DFT results

Task: estimate the DFT-r2SCAN result for Y4GeSe3 [I4/mmm].
Answer: E_f -1.88 eV atom⁻¹

Task: estimate the OFR2 result for NbNi5Cu2 [I4/mmm].
Answer: E_f 0.03 eV atom⁻¹